DFT results

Q: What does learned potential, on a structure that it relaxed and DFT didn't give for the (112) facet of FeB (iron boride) (I4_1/amd, no. 141) (slab: large)?
A: The adsorption energy of O by a learned potential, on a structure that it relaxed and DFT didn't is -0.51 eV.

Q: What does learned potential, on a structure that it relaxed and DFT didn't give for the (001) facet of Mn-Co-Pt compound MnCoPt2 (P2/m, no. 10) (slab: large)?
A: The adsorption energy of O by a learned potential, on a structure that it relaxed and DFT didn't is 0.24 eV, the adsorption energy of CO by a learned potential, on a structure that it relaxed and DFT didn't is -1.11 eV and the adsorption energy of O less that of CO by a learned potential, on a structure that it relaxed and DFT didn't is 1.36 eV.

Q: What does learned potential, on a structure that it relaxed and DFT didn't give for the (013) facet of Y2Ge5 (yttrium germanide) (Pmmn, no. 59) (slab: large)?
A: The adsorption energy of O by a learned potential, on a structure that it relaxed and DFT didn't is -1.31 eV.

Q: What does learned potential, on a structure that it relaxed and DFT didn't give for the (001) facet of Mo5InB5 (molybdenum indium boride) (I-4m2, no. 119)?
A: The adsorption energy of O by a learned potential, on a structure that it relaxed and DFT didn't is 0.86 eV.

Task: estimate the learned potential, on a structure that it relaxed and DFT didn't result for the (10-14) facet of ordered ScAs0.5P0.5 (R-3m, no. 166) (slab: large).
Answer: adsorption energy of O by a learned potential, on a structure that it relaxed and DFT didn't 0.10 eV